DFT results

compound & space group & system & method & result \\
\hline
Sr$_2$LuNbO$_6$(010) surface & P2$_1$/c & 5.8 Å thin film & MACE-MPA-0 (machine-learned potential) & E$_{surf}$ 1.0 J/m^2 \\
Ba$_2$LiAg$_3$Ge$_4$ & P$\bar{4}$m2 & - & PET-OMat-S (machine-learned potential) & formation enthalpy -0.3 eV atom⁻¹ \\